DFT results

| compound | space group | system | functional | remark | result |
|---|---|---|---|---|---|
| VWN<sub>2</sub> | Imm2 | - | GGA-PBE | - | density of states within about 0.2 eV of the Fermi level 0.528 states/eV per atom; mean Fermi velocity 3.843 10⁵ m/s |
| RuCuAl<sub>4</sub> | P4/mmm | (101) surface, thickness t = 13.4 Å | GGA-PBE | doubtful | density of states within about 0.2 eV of the Fermi level 0.426 states/eV per atom |
| L12 Ni3Mn | Pm-3m | (111) surface, 8.1 Å film | GGA-PBE | - | density of states within about 0.2 eV of the Fermi level 1.150 states/eV per atom; spin polarisation near the Fermi level -12.86 %; largest spin moment on one atom 3.487 μB |
| bcc Fe | Im-3m | (001) surface, 4.3 Å film | GGA-PBEsol | - | density of states within about 0.2 eV of the Fermi level 1.220 states/eV per atom; spin polarisation near the Fermi level -72.02 %; largest spin moment on one atom 3.096 μB |
| WMoS<sub>2</sub>Te<sub>2</sub> | Pm | two-dimensional structure, 1 layer thick | LDA | - | density of states within about 0.2 eV of the Fermi level 0.342 states/eV per atom |
| WMo | Cmme | (010) surface, 8.9 Å film | GGA-PBEsol | - | density of states within about 0.2 eV of the Fermi level 0.805 states/eV per atom |
| ZrTi<sub>3</sub> | P6<sub>3</sub>/mmc | - | GGA-PBE | - | density of states within about 0.2 eV of the Fermi level 1.141 states/eV per atom |
| BaAu<sub>2</sub> | P6/mmm | (11-20) surface, thickness t = 4.8 Å | GGA-PBE | doubtful | density of states within about 0.2 eV of the Fermi level 0.312 states/eV per atom |
| HfZrMo<sub>2</sub>C<sub>4</sub> | C2/m | (010) surface, thickness t = 7.9 Å | GGA-PBEsol | - | density of states within about 0.2 eV of the Fermi level 0.532 states/eV per atom |
| NiAl2 | - | (001) film, about 12 Å thick ({001} on the underlying tetragonal axes) | GGA-PBEsol | - | density of states within about 0.2 eV of the Fermi level 0.492 states/eV per atom |
| AuCu3-type ScIn<sub>3</sub> | - | (111) surface, thickness t = 12.9 Å | GGA-PBE | - | density of states within about 0.2 eV of the Fermi level 0.546 states/eV per atom |
| delta-HfN | - | (001) surface, thickness t = 11.3 Å | GGA-PBEsol | - | density of states within about 0.2 eV of the Fermi level 0.319 states/eV per atom |
| MoB<sub>4</sub> | Immm | (110) surface, thickness t = 10.2 Å | PW91 | - | density of states within about 0.2 eV of the Fermi level 0.247 states/eV per atom |
| MoC | - | thin film exposing the (11-20) face, thickness ~7 Å, Si replacing the outermost C atoms | LDA | - | density of states within about 0.2 eV of the Fermi level 0.600 states/eV per atom |
| Mo<sub>3</sub>Se<sub>4</sub> | R-3m | - | PBE+D3(BJ) | - | density of states within about 0.2 eV of the Fermi level 0.588 states/eV per atom |
| CoPd | R-3m | (11-20) surface, 9.2 Å film | LDA | - | density of states within about 0.2 eV of the Fermi level 1.296 states/eV per atom; largest spin moment on one atom 1.991 μB |
| MoAlB MAB phase | - | (001) surface, thickness t = 6.2 Å | r2SCAN+rVV10 | - | density of states within about 0.2 eV of the Fermi level 0.637 states/eV per atom |
| In<sub>3</sub>PSb<sub>2</sub> | P3m1 | - | GGA-PBEsol | - | density of states within about 0.2 eV of the Fermi level 0.056 states/eV per atom; shear modulus (Hill average) 22.12 GPa; Young's modulus (Hill average) 57.54 GPa; elastic constant C11 80.52 GPa; elastic constant C12 33.52 GPa; elastic constant C13 28.53 GPa |
| HfMo | Cmmm | (010) surface, 7.4 Å film | GGA-PBE | - | density of states within about 0.2 eV of the Fermi level 1.305 states/eV per atom |
| HfZr<sub>2</sub>N<sub>3</sub> | I4/mmm | (001) surface, thickness t = 6.9 Å | r²SCAN | - | density of states within about 0.2 eV of the Fermi level 0.322 states/eV per atom |
| FeB-type MnB | - | (001) surface, thickness t = 8.1 Å | GGA-PBEsol | doubtful | density of states within about 0.2 eV of the Fermi level 0.662 states/eV per atom |
| IrPtSi<sub>2</sub> | P2<sub>1</sub>/m | (010) surface, thickness t = 5.3 Å | r²SCAN | - | density of states within about 0.2 eV of the Fermi level 0.398 states/eV per atom |
| CoNiSi<sub>4</sub> | R-3m | - | GGA-PBE | - | density of states within about 0.2 eV of the Fermi level 0.191 states/eV per atom |
| θ-TaN | P-6m2 | (11-20) surface, 10.3 Å film | r2SCAN+SOC | - | density of states within about 0.2 eV of the Fermi level 0.399 states/eV per atom |
| rock-salt NbC | Fm-3m | (001) surface, thickness t = 13.4 Å | r²SCAN | - | density of states within about 0.2 eV of the Fermi level 0.326 states/eV per atom |
| PbGe | F-43m | (110) surface, thickness t = 9.1 Å | GGA-PBE | doubtful | density of states within about 0.2 eV of the Fermi level 0.176 states/eV per atom |
| LiHg3 | P63/mmc | - | WC | - | density of states within about 0.2 eV of the Fermi level 0.282 states/eV per atom |
| ZrPtGe<sub>2</sub> | Pmn2<sub>1</sub> | (100) surface, thickness t = 4.1 Å | GGA-PBE | - | density of states within about 0.2 eV of the Fermi level 0.590 states/eV per atom |
| rhombohedral Sb | - | (0001) surface, thickness t = 7.4 Å | GGA-PBE | doubtful | density of states within about 0.2 eV of the Fermi level 0.091 states/eV per atom |
| VPt<sub>2</sub> | - | thin film exposing the (001) face, ~13 Å thick | GGA-PBE | - | density of states within about 0.2 eV of the Fermi level 1.167 states/eV per atom |
| HfNi | - | thin film exposing the (001) face, ~8 Å thick | optB88-vdW | - | density of states within about 0.2 eV of the Fermi level 0.837 states/eV per atom |
| MoRu | P-6m2 | (11-20) surface, thickness t = 4.1 Å | r2SCAN+SOC | - | density of states within about 0.2 eV of the Fermi level 1.132 states/eV per atom |